Simulation summary

With r2SCAN, we obtain for Be7SiN6 (P31m, trigonal) (non-spin-polarized) a density of 2.77 g cm⁻³ and a cohesive energy of 5.52 eV/atom. Calculations on IrPtP (F-43m, cubic) with PBEsol yield a density of 15.84 g cm⁻³ and a density of states at the Fermi level of 0.66 per eV per atom. With r2SCAN+rVV10, we obtain for FrH (Fm-3m, cubic) a density of 5.66 g cm⁻³ and a formation energy with respect to competing phases of -63 meV/atom. Calculations on Tl2BaS2 (R-3m, rhombohedral) with r2SCAN+rVV10 yield a density of 6.56 g cm⁻³, a formation energy with respect to competing phases of 4 meV/atom and a cohesive energy of 3.84 eV/atom. With r2SCAN+rVV10, we obtain for RbBaLaBr6 (P-6, hexagonal) (non-spin-polarized) a density of 4.88 g cm⁻³ and a cohesive energy of 4.14 eV/atom. With r2SCAN, we obtain for Ag2PdCl6 (P-31m) a density of 4.49 g cm⁻³ and a cohesive energy of 2.57 eV/atom. Calculations on ReGa3 (P42/mnm, tetragonal) with r2SCAN yield a density of 8.92 g cm⁻³, a formation energy with respect to competing phases of 40 meV/atom, a cohesive energy of 4.11 eV/atom and a density of states at the Fermi level of 0.53 per eV per atom. Calculations on SrCa2Cu2N3 (I4/mmm, tetragonal) with r2SCAN yield a density of 4.28 g cm⁻³, a cohesive energy of 4.14 eV/atom and a density of states at the Fermi level of 0.338 per eV per atom. Calculations on TaGaAl2 (I4/mmm, tetragonal) with r2SCAN yield a density of 8.09 g cm⁻³, a formation energy with respect to competing phases of -18 meV/atom, a cohesive energy of 4.84 eV/atom and a density of states at the Fermi level of 0.13 per eV per atom. With PBEsol, we obtain for SrCuSbF (P4/nmm, tetragonal) a density of 6.04 g cm⁻³ and a density of states at the Fermi level of 0.21 per eV per atom. With r2SCAN, we obtain for Li2Au (Fm-3m, cubic) a density of 6.15 g cm⁻³, a cohesive energy of 2.50 eV/atom and a density of states at the Fermi level of 0.53 per eV per atom. With r2SCAN+rVV10, we obtain for CsInTe2 (I-4m2) a density of 5.29 g cm⁻³, a formation energy with respect to competing phases of 42 meV/atom and a cohesive energy of 2.99 eV/atom.